Computed values

| Compound | Space group | Functional | Remark | Result |
|---|---|---|---|---|
| Sc3GaN | Pm-3m, cubic | SCAN | - | electronic density of states near the Fermi level (within about 0.2 eV) 0.442 states/eV per atom |
| Cs2HgS2 | I4/mmm, tetragonal | r2SCAN meta-GGA | doubtful | directionally averaged hole effective mass (harmonic mean) 1.447 m0 |